First-principles data

Compound & Symmetry & Method & Theoretical lowest direct bandgap [eV] \\
\hline
SnGeS2 & Pmn2_1 & rev-vdW-DF2 & 1.143 \\